Relaxed structures from a DFT study of V on Al's site at the threading edge (a-type) dislocation in AlN (P63mc)

They can include metastable forms and reference structures, such as a clean host or a free molecule. Learned potentials proposed many of the starting structures, and made any amorphous part.

The defect in the dipole's cell (Al339N340V, charge -1, net moment 3 μB), relaxed in r2SCAN:
680
Lattice="26.4386 0 -0.0002 1.6211 26.9622 -0.0001 0 0 9.9566" pbc="T T T"
V 20.066 21.889 0.007
N 8.997 9.064 1.824
N 22.237 16.192 1.826
N 23.618 18.956 1.828
N 18.888 0.206 1.901
N 22.162 0.152 1.901
N 25.458 0.242 1.898
N 2.345 0.414 1.896
N 15.554 0.401 1.901
N 5.666 0.591 1.898
N 12.24 0.59 1.901
N 8.955 0.675 1.901
N 20.549 2.826 1.896
N 23.782 2.826 1.896
N 0.613 2.922 1.897
N 17.299 2.918 1.9
N 3.929 3.092 1.898
N 13.991 3.104 1.901
N 7.288 3.304 1.902
N 10.638 3.316 1.903
N 18.995 5.529 1.895
N 22.174 5.479 1.892
N 25.36 5.512 1.893
N 2.145 5.631 1.898
N 15.787 5.659 1.901
N 5.438 5.846 1.906
N 12.499 5.885 1.909
N 8.981 6.253 1.934
N 20.659 8.193 1.884
N 23.723 8.175 1.884
N 17.62 8.305 1.886
N 26.78 8.257 1.884
N 3.345 8.441 1.882
N 14.639 8.497 1.883
N 6.227 8.73 1.859
N 11.773 8.777 1.859
N 22.204 10.878 1.873
N 25.193 10.916 1.874
N 19.226 10.974 1.877
N 1.704 11.095 1.877
N 16.295 11.179 1.881
N 4.607 11.351 1.874
N 13.391 11.404 1.874
N 7.499 11.613 1.86
N 10.493 11.631 1.86
N 20.741 13.62 1.864
N 23.696 13.565 1.859
N 26.618 13.744 1.87
N 17.843 13.871 1.878
N 3.081 14.002 1.876
N 14.923 14.071 1.877
N 6.004 14.225 1.873
N 8.996 14.31 1.871
N 11.992 14.255 1.873
N 25.118 16.364 1.853
N 19.391 16.56 1.877
N 1.556 16.658 1.873
N 16.456 16.747 1.877
N 4.492 16.866 1.876
N 13.504 16.909 1.878
N 7.485 16.978 1.877
N 10.504 16.991 1.878
N 21.057 19.222 1.87
N 26.385 19.302 1.863
N 18.08 19.408 1.878
N 2.89 19.5 1.875
N 5.916 19.624 1.881
N 15.088 19.559 1.88
N 8.98 19.678 1.883
N 12.047 19.655 1.883
N 24.054 21.771 1.899
N 20.017 21.986 1.894
N 27.383 22.032 1.891
N 4.175 22.204 1.889
N 16.849 22.155 1.897
N 7.366 22.309 1.889
N 10.534 22.337 1.89
N 13.69 22.283 1.892
N 22.128 24.423 1.911
N 25.489 24.508 1.9
N 2.396 24.708 1.894
N 18.726 24.676 1.906
N 5.69 24.875 1.894
N 15.424 24.853 1.896
N 8.943 24.972 1.895
N 12.175 24.966 1.896
Al 22.241 17.913 2.435
Al 22.639 20.472 2.423
Al 18.419 21.195 2.435
Al 18.911 2.011 2.475
Al 22.161 1.959 2.475
Al 25.432 2.04 2.475
Al 2.301 2.204 2.477
Al 15.61 2.191 2.477
Al 5.638 2.391 2.477
Al 12.284 2.392 2.478
Al 8.964 2.487 2.478
Al 20.573 4.623 2.478
Al 23.771 4.623 2.478
Al 0.556 4.714 2.479
Al 17.365 4.715 2.48
Al 3.828 4.877 2.482
Al 14.103 4.892 2.483
Al 7.182 5.09 2.504
Al 10.744 5.109 2.5
Al 19.104 7.326 2.482
Al 22.186 7.274 2.48
Al 25.277 7.306 2.481
Al 1.91 7.421 2.484
Al 16.056 7.453 2.485
Al 4.915 7.612 2.487
Al 13.075 7.649 2.487
Al 7.753 7.919 2.491
Al 10.264 7.952 2.497
Al 20.689 9.985 2.479
Al 23.708 9.965 2.478
Al 26.718 10.05 2.48
Al 17.701 10.104 2.481
Al 3.238 10.238 2.48
Al 14.765 10.3 2.48
Al 6.14 10.508 2.476
Al 11.867 10.55 2.477
Al 9.001 10.762 2.475
Al 22.204 12.658 2.472
Al 25.199 12.696 2.474
Al 19.23 12.764 2.476
Al 1.7 12.888 2.476
Al 16.321 12.986 2.477
Al 4.607 13.141 2.477
Al 13.405 13.194 2.478
Al 7.52 13.365 2.48
Al 10.484 13.382 2.48
Al 23.713 15.325 2.464
Al 20.726 15.393 2.468
Al 26.63 15.529 2.471
Al 17.865 15.682 2.473
Al 3.083 15.797 2.475
Al 14.938 15.867 2.477
Al 6.015 16 2.479
Al 11.987 16.031 2.479
Al 8.998 16.081 2.48
Al 25.083 18.134 2.456
Al 19.512 18.395 2.459
Al 1.476 18.455 2.472
Al 16.548 18.547 2.472
Al 4.435 18.652 2.476
Al 13.548 18.696 2.476
Al 7.461 18.759 2.477
Al 10.511 18.773 2.478
Al 25.832 21.034 2.451
Al 2.615 21.27 2.465
Al 15.242 21.345 2.467
Al 5.799 21.406 2.471
Al 12.102 21.442 2.474
Al 8.958 21.463 2.474
Al 23.833 23.578 2.46
Al 20.351 23.692 2.452
Al 27.213 23.81 2.466
Al 17.034 23.935 2.463
Al 4.081 23.987 2.47
Al 7.337 24.097 2.473
Al 10.558 24.127 2.474
Al 13.776 24.071 2.472
Al 22.135 26.254 2.47
Al 25.444 26.315 2.471
Al 2.338 26.495 2.473
Al 18.801 26.455 2.467
Al 15.484 26.644 2.474
Al 5.659 26.667 2.473
Al 8.946 26.77 2.474
Al 12.203 26.763 2.475
N 7.72 7.836 4.345
N 10.293 7.855 4.347
N 9.003 10.732 4.332
N 23.724 15.294 4.339
N 20.708 15.355 4.345
N 22.232 17.855 4.299
N 25.086 18.106 4.325
N 18.908 2.038 4.388
N 22.163 1.982 4.387
N 25.435 2.067 4.385
N 2.304 2.234 4.386
N 15.607 2.223 4.389
N 5.643 2.42 4.391
N 12.278 2.42 4.393
N 8.964 2.511 4.393
N 20.575 4.637 4.383
N 23.772 4.637 4.382
N 0.554 4.732 4.383
N 17.368 4.732 4.385
N 3.825 4.9 4.387
N 14.107 4.913 4.39
N 7.202 5.126 4.395
N 10.73 5.139 4.397
N 19.109 7.322 4.374
N 22.187 7.274 4.373
N 25.274 7.306 4.373
N 1.898 7.414 4.371
N 16.071 7.442 4.373
N 4.885 7.589 4.365
N 13.107 7.621 4.367
N 20.686 9.973 4.367
N 23.711 9.955 4.366
N 26.725 10.035 4.367
N 17.694 10.084 4.369
N 3.246 10.218 4.367
N 14.76 10.277 4.369
N 6.146 10.48 4.358
N 11.864 10.519 4.357
N 22.203 12.639 4.357
N 19.213 12.738 4.361
N 25.213 12.675 4.358
N 1.718 12.866 4.364
N 16.307 12.96 4.368
N 4.624 13.118 4.364
N 13.391 13.17 4.365
N 7.53 13.344 4.355
N 10.477 13.361 4.355
N 26.647 15.506 4.355
N 17.851 15.654 4.364
N 3.097 15.775 4.365
N 14.925 15.846 4.368
N 6.025 15.984 4.364
N 11.978 16.014 4.365
N 8.999 16.068 4.364
N 1.475 18.434 4.362
N 19.498 18.353 4.357
N 16.543 18.53 4.368
N 4.436 18.642 4.369
N 13.543 18.686 4.372
N 7.461 18.754 4.371
N 10.508 18.768 4.372
N 22.636 20.537 4.366
N 25.822 21.042 4.382
N 18.398 21.185 4.37
N 2.609 21.277 4.38
N 15.239 21.346 4.376
N 5.796 21.414 4.379
N 12.1 21.446 4.379
N 8.957 21.47 4.379
N 23.834 23.606 4.39
N 20.356 23.756 4.388
N 27.214 23.837 4.383
N 4.083 24.011 4.383
N 17.027 23.963 4.385
N 7.338 24.116 4.383
N 10.557 24.143 4.383
N 13.773 24.089 4.384
N 22.132 26.283 4.393
N 25.447 26.345 4.388
N 2.342 26.528 4.385
N 18.797 26.499 4.385
N 5.663 26.696 4.386
N 15.478 26.675 4.389
N 8.947 26.794 4.387
N 12.201 26.786 4.388
Al 5.427 5.855 4.943
Al 12.517 5.89 4.942
Al 8.991 6.309 4.864
Al 8.999 9.005 4.945
Al 23.569 18.925 4.926
Al 24.026 21.772 4.943
Al 18.883 0.228 4.965
Al 22.157 0.17 4.961
Al 25.456 0.267 4.961
Al 2.345 0.442 4.963
Al 15.555 0.425 4.966
Al 5.668 0.614 4.963
Al 12.242 0.609 4.964
Al 8.957 0.692 4.962
Al 20.548 2.841 4.964
Al 23.782 2.843 4.963
Al 0.612 2.945 4.962
Al 17.299 2.937 4.963
Al 3.928 3.117 4.961
Al 13.994 3.125 4.962
Al 7.29 3.331 4.955
Al 10.64 3.337 4.956
Al 19 5.537 4.963
Al 22.174 5.488 4.964
Al 25.356 5.523 4.962
Al 2.135 5.643 4.959
Al 15.799 5.667 4.959
Al 20.66 8.191 4.966
Al 23.722 8.175 4.966
Al 17.624 8.297 4.967
Al 26.777 8.253 4.967
Al 3.339 8.429 4.967
Al 14.648 8.48 4.967
Al 6.231 8.697 4.958
Al 11.77 8.739 4.959
Al 22.202 10.87 4.966
Al 25.199 10.906 4.967
Al 19.219 10.962 4.967
Al 1.713 11.08 4.966
Al 16.288 11.162 4.966
Al 4.62 11.329 4.965
Al 13.382 11.382 4.966
Al 7.512 11.585 4.964
Al 10.485 11.603 4.965
Al 20.73 13.605 4.964
Al 23.701 13.552 4.964
Al 26.629 13.73 4.963
Al 17.833 13.854 4.962
Al 3.096 13.982 4.965
Al 14.913 14.053 4.966
Al 6.018 14.206 4.967
Al 11.983 14.237 4.968
Al 8.999 14.296 4.966
Al 22.231 16.175 4.955
Al 25.116 16.351 4.956
Al 19.389 16.538 4.955
Al 1.56 16.639 4.962
Al 16.456 16.734 4.966
Al 4.498 16.851 4.968
Al 13.501 16.895 4.969
Al 7.488 16.968 4.968
Al 10.503 16.982 4.969
Al 21.086 19.129 4.98
Al 26.348 19.278 4.964
Al 18.105 19.394 4.969
Al 2.872 19.488 4.968
Al 15.1 19.55 4.971
Al 5.91 19.621 4.969
Al 8.98 19.677 4.969
Al 12.052 19.651 4.969
Al 27.365 22.042 4.958
Al 4.166 22.216 4.964
Al 16.854 22.164 4.967
Al 7.365 22.319 4.966
Al 10.538 22.344 4.967
Al 13.701 22.288 4.967
Al 22.121 24.444 4.963
Al 25.481 24.53 4.959
Al 2.391 24.732 4.962
Al 18.715 24.714 4.972
Al 5.69 24.896 4.964
Al 15.429 24.87 4.967
Al 8.946 24.988 4.965
Al 12.18 24.979 4.965
Al 19.87 22.102 5.085
N 6.227 8.73 6.838
N 11.773 8.777 6.837
N 8.997 9.064 6.802
N 7.499 11.613 6.838
N 10.493 11.631 6.838
N 20.741 13.621 6.842
N 23.696 13.566 6.839
N 26.618 13.744 6.848
N 8.996 14.31 6.849
N 22.236 16.196 6.812
N 25.119 16.364 6.831
N 19.39 16.56 6.847
N 23.62 18.943 6.783
N 21.052 19.224 6.848
N 26.385 19.301 6.845
N 18.076 19.403 6.84
N 18.886 0.203 6.882
N 22.161 0.151 6.876
N 25.458 0.242 6.875
N 2.345 0.414 6.874
N 15.554 0.402 6.879
N 5.666 0.591 6.877
N 12.239 0.59 6.879
N 8.954 0.675 6.879
N 20.548 2.826 6.875
N 23.782 2.826 6.874
N 0.613 2.922 6.875
N 17.299 2.918 6.878
N 3.929 3.092 6.877
N 13.991 3.104 6.879
N 7.288 3.304 6.88
N 10.638 3.316 6.882
N 18.995 5.529 6.873
N 22.174 5.479 6.871
N 25.36 5.512 6.872
N 2.145 5.631 6.876
N 15.787 5.659 6.879
N 5.438 5.846 6.884
N 12.499 5.885 6.888
N 8.981 6.253 6.912
N 20.659 8.194 6.863
N 23.723 8.175 6.862
N 17.62 8.305 6.864
N 26.78 8.257 6.862
N 3.345 8.441 6.86
N 14.639 8.497 6.861
N 22.204 10.878 6.852
N 25.193 10.916 6.852
N 19.226 10.975 6.855
N 1.704 11.095 6.856
N 16.295 11.179 6.859
N 4.607 11.351 6.852
N 13.391 11.404 6.852
N 17.843 13.871 6.855
N 3.08 14.002 6.854
N 14.923 14.07 6.855
N 6.004 14.225 6.851
N 11.992 14.255 6.851
N 1.556 16.658 6.852
N 16.455 16.746 6.853
N 4.492 16.866 6.854
N 13.504 16.909 6.856
N 7.485 16.978 6.855
N 10.503 16.991 6.856
N 2.89 19.499 6.854
N 5.916 19.624 6.859
N 15.087 19.559 6.86
N 8.98 19.678 6.861
N 12.047 19.655 6.861
N 24.065 21.774 6.859
N 19.969 22.004 6.876
N 27.386 22.033 6.862
N 4.176 22.205 6.866
N 16.84 22.155 6.856
N 7.366 22.309 6.867
N 10.533 22.337 6.867
N 13.689 22.283 6.866
N 22.131 24.418 6.879
N 25.49 24.508 6.876
N 2.397 24.708 6.871
N 18.716 24.682 6.876
N 5.691 24.876 6.872
N 15.422 24.853 6.874
N 8.943 24.972 6.873
N 12.174 24.965 6.874
Al 23.713 15.327 7.445
Al 20.723 15.394 7.448
Al 26.63 15.528 7.449
Al 22.237 17.919 7.427
Al 25.082 18.132 7.439
Al 22.717 20.468 7.43
Al 25.846 21.039 7.431
Al 2.617 21.271 7.442
Al 5.8 21.406 7.449
Al 23.839 23.578 7.442
Al 27.216 23.811 7.444
Al 17.029 23.931 7.45
Al 4.082 23.987 7.448
Al 25.444 26.315 7.448
Al 18.91 2.01 7.456
Al 22.161 1.958 7.453
Al 25.432 2.04 7.454
Al 2.301 2.204 7.455
Al 15.61 2.191 7.458
Al 5.638 2.391 7.455
Al 12.284 2.392 7.457
Al 8.964 2.487 7.456
Al 20.573 4.623 7.457
Al 23.771 4.622 7.456
Al 0.556 4.714 7.457
Al 17.365 4.715 7.458
Al 3.828 4.877 7.46
Al 14.103 4.893 7.462
Al 7.182 5.09 7.482
Al 10.744 5.109 7.479
Al 19.104 7.326 7.46
Al 22.185 7.274 7.459
Al 25.277 7.306 7.459
Al 1.91 7.421 7.463
Al 16.056 7.453 7.463
Al 4.915 7.612 7.465
Al 13.075 7.649 7.465
Al 7.753 7.919 7.469
Al 10.264 7.952 7.475
Al 20.689 9.986 7.457
Al 23.708 9.965 7.457
Al 26.718 10.05 7.458
Al 17.701 10.104 7.459
Al 3.238 10.238 7.458
Al 14.765 10.3 7.458
Al 6.14 10.508 7.454
Al 11.867 10.55 7.456
Al 9.001 10.762 7.454
Al 22.204 12.658 7.451
Al 25.198 12.697 7.453
Al 19.229 12.765 7.454
Al 1.7 12.888 7.454
Al 16.321 12.986 7.455
Al 4.607 13.141 7.455
Al 13.405 13.194 7.456
Al 7.52 13.365 7.458
Al 10.483 13.382 7.458
Al 17.865 15.682 7.451
Al 3.083 15.797 7.454
Al 14.937 15.867 7.455
Al 6.015 16 7.457
Al 11.987 16.031 7.458
Al 8.998 16.081 7.458
Al 19.501 18.39 7.451
Al 1.477 18.455 7.451
Al 16.545 18.544 7.455
Al 4.435 18.652 7.454
Al 13.546 18.696 7.456
Al 7.461 18.759 7.455
Al 10.51 18.773 7.456
Al 18.385 21.176 7.456
Al 15.238 21.347 7.454
Al 12.101 21.442 7.453
Al 8.958 21.463 7.452
Al 20.353 23.707 7.465
Al 7.337 24.097 7.451
Al 10.558 24.127 7.452
Al 13.775 24.071 7.452
Al 22.136 26.251 7.452
Al 2.338 26.496 7.45
Al 18.798 26.453 7.463
Al 15.483 26.644 7.454
Al 5.659 26.667 7.451
Al 8.946 26.77 7.452
Al 12.203 26.763 7.453
N 1.898 7.415 9.349
N 4.885 7.589 9.344
N 13.107 7.62 9.345
N 7.72 7.836 9.323
N 10.293 7.854 9.325
N 20.686 9.973 9.345
N 23.711 9.955 9.344
N 26.724 10.037 9.345
N 17.694 10.083 9.347
N 3.245 10.219 9.346
N 14.759 10.275 9.348
N 6.146 10.48 9.336
N 11.863 10.518 9.336
N 9.003 10.732 9.311
N 22.203 12.64 9.335
N 19.213 12.736 9.34
N 25.21 12.68 9.336
N 1.717 12.867 9.342
N 16.304 12.956 9.346
N 4.623 13.118 9.343
N 13.389 13.167 9.344
N 7.529 13.344 9.333
N 10.476 13.36 9.334
N 23.715 15.306 9.318
N 20.704 15.355 9.324
N 26.644 15.506 9.333
N 17.843 15.641 9.343
N 3.096 15.775 9.343
N 14.918 15.839 9.346
N 6.025 15.984 9.342
N 11.975 16.014 9.344
N 8.998 16.068 9.342
N 22.196 17.893 9.286
N 25.077 18.108 9.308
N 19.458 18.312 9.335
N 1.474 18.434 9.34
N 16.517 18.509 9.348
N 4.436 18.641 9.347
N 7.46 18.754 9.349
N 10.504 18.767 9.35
N 22.779 20.546 9.326
N 18.263 21.126 9.333
N 18.907 2.035 9.367
N 22.167 1.987 9.365
N 25.437 2.069 9.363
N 2.305 2.235 9.364
N 15.607 2.219 9.368
N 5.643 2.421 9.37
N 12.278 2.42 9.372
N 8.964 2.511 9.371
N 20.574 4.637 9.361
N 23.773 4.639 9.36
N 0.555 4.733 9.361
N 17.368 4.73 9.364
N 3.825 4.901 9.366
N 14.107 4.912 9.369
N 7.202 5.126 9.373
N 10.73 5.139 9.376
N 19.109 7.322 9.352
N 22.187 7.275 9.352
N 25.274 7.307 9.351
N 16.071 7.441 9.351
N 13.533 18.684 9.35
N 25.86 21.054 9.36
N 2.618 21.279 9.358
N 5.798 21.414 9.357
N 12.092 21.447 9.357
N 15.213 21.35 9.36
N 8.955 21.47 9.357
N 23.855 23.614 9.371
N 20.402 23.824 9.355
N 27.222 23.841 9.362
N 4.085 24.012 9.361
N 17.023 23.959 9.366
N 7.338 24.117 9.361
N 10.556 24.143 9.361
N 13.769 24.091 9.363
N 22.15 26.299 9.371
N 25.453 26.35 9.365
N 2.344 26.53 9.363
N 18.795 26.483 9.374
N 5.664 26.697 9.365
N 15.477 26.674 9.368
N 8.947 26.794 9.365
N 12.2 26.788 9.366
Al 8.991 6.309 9.842
Al 18.883 0.219 9.938
Al 22.163 0.177 9.94
Al 25.459 0.27 9.94
Al 2.346 0.443 9.941
Al 15.56 0.415 9.944
Al 5.668 0.615 9.941
Al 12.243 0.607 9.942
Al 8.957 0.692 9.94
Al 20.548 2.84 9.941
Al 23.783 2.846 9.941
Al 0.613 2.946 9.941
Al 17.299 2.934 9.941
Al 3.928 3.118 9.939
Al 13.995 3.122 9.94
Al 7.29 3.331 9.934
Al 10.64 3.337 9.934
Al 18.999 5.536 9.941
Al 22.174 5.488 9.942
Al 25.356 5.524 9.941
Al 2.135 5.643 9.937
Al 15.799 5.665 9.937
Al 5.427 5.855 9.921
Al 12.518 5.889 9.92
Al 20.66 8.191 9.945
Al 23.722 8.175 9.944
Al 17.624 8.296 9.945
Al 26.777 8.254 9.945
Al 3.339 8.429 9.945
Al 14.647 8.479 9.945
Al 6.231 8.697 9.937
Al 11.77 8.738 9.938
Al 8.999 9.005 9.923
Al 22.202 10.871 9.945
Al 25.197 10.909 9.945
Al 19.219 10.961 9.945
Al 1.713 11.08 9.945
Al 16.287 11.159 9.944
Al 4.62 11.33 9.943
Al 13.382 11.381 9.944
Al 7.512 11.585 9.942
Al 10.485 11.603 9.943
Al 20.73 13.607 9.943
Al 23.697 13.56 9.941
Al 26.628 13.731 9.942
Al 17.83 13.848 9.941
Al 3.095 13.982 9.943
Al 14.911 14.049 9.945
Al 6.018 14.206 9.945
Al 11.982 14.236 9.946
Al 8.999 14.296 9.944
Al 22.219 16.2 9.926
Al 25.114 16.354 9.935
Al 19.379 16.53 9.937
Al 1.559 16.64 9.941
Al 16.449 16.724 9.944
Al 4.497 16.851 9.946
Al 13.499 16.895 9.946
Al 7.488 16.968 9.947
Al 10.502 16.982 9.947
Al 23.557 18.932 9.921
Al 21.022 19.221 9.923
Al 26.347 19.281 9.938
Al 18.079 19.378 9.944
Al 2.872 19.488 9.946
Al 5.909 19.621 9.947
Al 15.092 19.552 9.945
Al 8.979 19.677 9.947
Al 12.048 19.652 9.947
Al 24.074 21.778 9.931
Al 27.381 22.047 9.94
Al 4.171 22.217 9.943
Al 16.854 22.155 9.95
Al 7.365 22.32 9.945
Al 10.535 22.345 9.945
Al 13.692 22.29 9.947
Al 22.128 24.456 9.938
Al 25.488 24.536 9.937
Al 2.394 24.735 9.941
Al 18.75 24.659 9.948
Al 5.691 24.898 9.942
Al 15.433 24.867 9.943
Al 8.946 24.989 9.943
Al 12.179 24.98 9.943
